DFT results

crystal & space group & case & method & remark & result \\
\hline
Ge4SeS3 & P-1 & N on Se's site & r2SCAN+rVV10 with HSE06 band edges & further charges may be stable & (0/−) thermodynamic transition level above the valence band edge 0.19 eV; (0/−) thermodynamic transition level below the conduction band edge 1.44 eV \\
HfZrO4 & Pc & La on Hf's site next to Ta on Hf's site, an ordered alloy & r2SCAN & some electrons of La_Hf–Ta_Hf(-3) may be the host's own & (2−/3−) thermodynamic transition level above the valence band edge 4.43 eV \\
Ge$_{3}$Se$_{2}$Te & #156 & Te monovacancy ($\mathrm{V_{Te}}$) & r2SCAN+rVV10 with HSE06 band edges & further charges may be stable & (0/−) thermodynamic transition level above the valence band edge 0.00 eV; (0/−) thermodynamic transition level below the conduction band edge 0.69 eV; (−/2−) thermodynamic transition level above the valence band edge 0.00 eV; (−/2−) thermodynamic transition level below the conduction band edge 0.69 eV \\
Cu2GaAlSe4 & I-42m & Se vacancy & r2SCAN with HSE06 band edges & - & (2+/0) thermodynamic transition level above the valence band edge 0.24 eV; (2+/0) thermodynamic transition level below the conduction band edge 1.13 eV \\
HgBeS2 & I-42d & Li on Hg's site & DD-RSH-CAM & - & (+/−) thermodynamic transition level above the valence band edge 0.71 eV; (+/−) thermodynamic transition level below the conduction band edge 2.14 eV \\
CsKZrS3 & C2/c & interstitial H & r2SCAN+rVV10 with HSE06 band edges & further charges may be stable & (+/−) thermodynamic transition level above the valence band edge 1.94 eV; (+/−) thermodynamic transition level below the conduction band edge 1.06 eV \\
AsBePSn & #24 & O dopant on a P site ($\mathrm{O_{P}}$) & r2SCAN with HSE06 band edges & further charges may be stable & (+/−) thermodynamic transition level above the valence band edge 0.15 eV; (+/−) thermodynamic transition level below the conduction band edge 1.22 eV; (−/2−) thermodynamic transition level above the valence band edge 1.21 eV; (−/2−) thermodynamic transition level below the conduction band edge 0.17 eV \\
YCuS2 & Pnma & interstitial Cu & HSE06 & - & (+/0) thermodynamic transition level above the valence band edge 2.61 eV; (+/0) thermodynamic transition level below the conduction band edge 0.06 eV \\
ZnP2S6 & C2/c & In on Zn's site & DD-RSH-CAM & - & (+/−) thermodynamic transition level above the valence band edge 2.20 eV; (+/−) thermodynamic transition level below the conduction band edge 1.40 eV; (−/3−) thermodynamic transition level above the valence band edge 2.45 eV; (−/3−) thermodynamic transition level below the conduction band edge 1.14 eV \\
CdCu$_{2}$GeS$_{3}$Te & #8 & H at an interstitial site ($\mathrm{H_{i}}$) & HSE06 & further charges may be stable & (+/−) thermodynamic transition level above the valence band edge 1.10 eV; (+/−) thermodynamic transition level below the conduction band edge 0.10 eV \\
Al$_{14}$Ca$_{11}$O$_{32}$ & #5 & Ca on the Al site ($\mathrm{Ca_{Al}}$), 4c site (0.02, 0.13, 0.29) & HSE06 & further charges may be stable & (0/−) thermodynamic transition level above the valence band edge 1.20 eV; (0/−) thermodynamic transition level below the conduction band edge 3.70 eV \\
Mg$_{2}$S$_{4}$SeZn$_{3}$ & #119 & Co dopant on a Mg site ($\mathrm{Co_{Mg}}$) & HSE06 & - & (0/−) thermodynamic transition level above the valence band edge 3.23 eV; (0/−) thermodynamic transition level below the conduction band edge 0.30 eV \\